{"formula": "Ni2In3Au5Ag2 intermetallic", "sg": "Imm2", "xc": "r2SCAN meta-GGA", "remark": "doubtful: the cell and its end members may not have kept one structure", "mixing enthalpy with respect to P4/mmm NiAu4Ag and P4/mmm NiIn4Ag [meV/atom]": -95.46}